Sc6In2O [Fm-3m]
functional: r²SCAN
E_form: -1.0 eV atom⁻¹

RbTlO [C2/m]
functional: r2SCAN+rVV10
E_form: -1.1 eV atom⁻¹

In17Al18BiP36 [Pm]
functional: r2SCANh
E_form: -0.5 eV atom⁻¹

ZrRuP [Pnma]
functional: r²SCAN
E_form: -1.2 eV atom⁻¹

Pd8Au3 [C2/m]
functional: r²SCAN
E_form: -0.1 eV atom⁻¹

HoFe6Ge6 [Cmcm]
functional: r²SCAN
E_form: -0.2 eV atom⁻¹

Be8SnSi8Sb15 [C2]
functional: GGA-PBEsol
E_form: 0.1 eV atom⁻¹

Ta3Al2C [P4132]
functional: r²SCAN
E_form: -0.5 eV atom⁻¹

BaAl(BO3)F2 [P-62c]
functional: r2SCAN+rVV10
E_form: -3.5 eV atom⁻¹

Na2MnSe2 [Ibam]
functional: r²SCAN
E_form: -1.2 eV atom⁻¹

BiNi2BP2O10 [P21/m]
functional: r2SCAN+U
E_form: -2.1 eV atom⁻¹

YFeW2O8 [P-1]
functional: r2SCAN+U
E_form: -2.5 eV atom⁻¹